Simulation summary

Y3MgAu4 intermetallic (R-3m) was studied in r2SCAN, where its cell volume per atom equals 21.9 Å^3/atom.